Calculated properties

r²SCAN gives the (331) surface of NiSn2 (space group Fm-3m) (no spin) a work function of 4.41 eV.